Calculated properties

wurtzite-type ZnO, (0001) film, equibiaxial in-plane strain -3%, uniformly polarized single domain by r2SCAN (remark: not checked against measurements) → piezoelectric constant e33 0.95 C/m², piezoelectric constant e31 -0.85 C/m², piezoelectric constant e15 -0.63 C/m², piezoelectric constant e31,f of a clamped film -1.27 C/m²
TiO2:Al (rutile, 2 Al_Ti + 1 V_O in 8 f.u.), epitaxial (001) film at a biaxial strain of +1%, most stable of the arrangements tested, Cm phase, in the ideal rutile frame with a ≤ b by LDA (remark: the same calculation in PBEsol on the r2SCAN+rVV10 structure missed its lab check) → optical permittivity along a 5.55, optical permittivity along b 5.55, optical permittivity along c 6.53
5-atom ruthenium nucleus on the surface of monolayer WSe2, most favorable stacked or standing-up configuration by r2SCAN+rVV10 → shortest Ru-Ru distance within the cluster 2.27 Å, shortest distance to a surface Se atom 2.33 Å, net Bader charge on the cluster 0.37 e, net Hirshfeld spin moment on the cluster 1.9 μB, adhesion energy against the free cluster frozen in this shape (positive if bound) 4.21 eV
MnP-type NiSi (110) twin boundary with Cl in place of Si, solute coverage 1.47 atoms/nm² by PBEsol + Landauer transport (remark: the same calculation in r2SCAN missed its lab check on pure metals' clean boundaries) → specific resistance added to the clean boundary's 0.41 fΩ m², specific resistance 1.55 fΩ m², mean electron reflection probability 49.0 %, Landauer conductance per area 0.3149 ×10¹⁵ S/m²
aluminium nitride, boron-for-nitrogen substitution (B_N), q = +4, B relaxed off-site to a vacancy–interstitial-like geometry, no electron–phonon scattering, isotropic average by HSE06 (partly with r2SCAN force constants) + T-matrix and Boltzmann transport (remark: the same calculation in r2SCAN missed its lab check on dopants that give free carriers; the defect's scattering is probably a little low) → lattice thermal conductivity at 300 K (1e17 defects/cm³) 339 W/(m K), lattice thermal conductivity at 300 K (1e18 defects/cm³) 328 W/(m K), lattice thermal conductivity at 300 K (1e19 defects/cm³) 257 W/(m K), lattice thermal conductivity at 300 K (1e20 defects/cm³) 120 W/(m K), lattice thermal conductivity at 300 K (1e21 defects/cm³) 42.6 W/(m K)
gas-phase TaF4Cl fragmenting into TaF4 and atomic chlorine by r2SCAN-D4//ωB97X-D3(BJ) (remark: not checked against measurements) → bond dissociation energy at 0 K 4.39 eV
aqueous-phase complex formation equilibrium [In(H2O)6]³⁺ + C7H5O2⁻ ⇄ [In(C7H5O2)(H2O)5]²⁺ + H2O, ligand, in any protonation state: benzoate by ωB97M-V/C-PCM//B3LYP-D4 with no outer waters (remark: the same calculation in ωB97M-V/SMD missed its lab check) → log10 of the binding constant at 25 °C 20.4
amorphous HfO2 with 6.7 OH per nm², N atom (bonded to H, C and N) of intact adsorbed 1,2,4-triazole, coverage 0.84 per nm² by HSE06 ΔSCF on r2SCAN+rVV10 geometries (remark: its lab check passed, but had no case like this; one small patch, and a learned potential made the glass) → core-level N 1s binding energy (from the vacuum level of the adsorbate-free surface, calibrated to one measured line) 406.50 eV
Ni2Al3 (P-3m1), H migration by the interstitial mechanism, no tunneling, in the fastest direction, nearly isotropic, under 1 bar of H2, as if the solution stayed dilute and no compound formed by r2SCAN + harmonic transition-state theory (remark: not checked against measurements) → log10 of the permeability in atoms/(m s) (100 °C) 5.9, log10 of the permeability in atoms/(m s) (400 °C) 12.0, log10 of the permeability in atoms/(m s) (800 °C) 14.9
4H-carborundum, interstitial iridium (Ir_i), net spin moment: 1 μB for charge +2, 0 μB for charge +1, metastable defect configuration for charge +1 by HISS (remark: one charge is never the lowest (negative U); a lower electronic state was found; such values missed their lab check) → relaxation energy (charge +2, from the geometry of charge +1) 0.81 eV, Huang Rhys factor (charge +2, from the geometry of charge +1) 30, effective phonon energy (charge +2, along the +2/+1 configuration coordinate) 25 meV, relaxation energy (charge +1, from the geometry of charge +2) 0.76 eV, Huang Rhys factor (charge +1, from the geometry of charge +2) 25, effective phonon energy (charge +1, along the +2/+1 configuration coordinate) 27 meV
elemental silicon, nitrogen substitutional (N_Si), q = 0, 1 unpaired e⁻, off-site N by r2SCAN → distance from N to Si (the 3 nearest Si among the neighbors of N and of its starting site) 1.84 Å, stretching force constant between N and Si (the 3 nearest Si among the neighbors of N and of its starting site) 8.4 eV/Å², distance from N to Si (the 4th nearest Si among the neighbors of N and of its starting site) 3.13 Å, stretching force constant between N and Si (the 4th nearest Si among the neighbors of N and of its starting site) 0.1 eV/Å²
amorphous In-Zn-O with In:Zn = 2:1, O atom (bonded to 3 In; 3.36 Å from the defect) at interstitial H (charge -1; as H on metal; nearest metals Zn at 1.6 Å, In at 2.1 Å, In at 3.1 Å, In at 3.6 Å and Zn at 3.6 Å) by r2SCAN (remark: not checked against measurements; a learned potential made the glass; usually not the lowest form at this charge; without the cell's charged background, about 0.2 eV higher per unit of positive charge; with the core hole its sign may differ) → initial-state O 1s binding-energy shift (relative to its element's mean in the defect-free film) -0.27 eV, initial-state O 1s binding-energy shift (relative to the same atom without the defect) -0.08 eV
asymmetric 40.5° grain boundary (5 -14 3)/(-5 -13 6) (Σ23) in CsCl-type RhAl by PBEsol + Landauer transport (remark: the same calculation in r2SCAN missed its lab check on pure metals' clean boundaries; a form of nearly equal energy has another resistance; may not be converged) → specific resistance 3.44 fΩ m², mean electron reflection probability (incident from the (5 -14 3) grain) 61.2 %, mean electron reflection probability (incident from the (-5 -13 6) grain) 60.0 %, Landauer conductance per area 0.1761 ×10¹⁵ S/m²
gaseous C4H2, name: butadiyne by r2SCAN-D4//ωB97X-D3(BJ) → adiabatic ionization energy 9.68 eV
amorphous In-Ga-Zn oxide (In:Ga:Zn = 5:1:3), O atom (bonded to 2 In and 2 Zn; 3.08 Å from the defect) at an O vacancy holding one H (charge +1; as H on metal; the missing O was bonded to 2 In, 1 Ga and 1 Zn; nearest metals In at 2.0 Å, In at 2.2 Å, Zn at 2.5 Å, Ga at 2.8 Å and Zn at 3.6 Å) by r2SCAN (remark: such values missed their lab check; a learned potential made the glass; the structure isn't a minimum in HSE06) → quadrupole coupling C_Q of ¹⁷O -1.98 MHz, field-gradient asymmetry η 0.81
amorphous In-Ga-Zn oxide (In:Ga:Zn = 10:1:1), Ga atom (bonded to 4 O; to 5 O without the defect; 2.26 Å from the defect) at an O vacancy (charge +2; the missing O was bonded to 2 In and 1 Ga; nearest metals In at 2.0 Å, In at 2.2 Å, Ga at 2.3 Å, In at 3.6 Å and Zn at 3.8 Å) by r2SCAN (remark: not checked against measurements; a learned potential made the glass; includes a lasting rearrangement of the glass; without the cell's charged background, about 0.2 eV higher per unit of positive charge; with the core hole its sign may differ) → initial-state Ga 1s binding-energy shift (relative to its element's mean in the defect-free film) 0.07 eV, initial-state Ga 1s binding-energy shift (relative to the same atom without the defect) 0.20 eV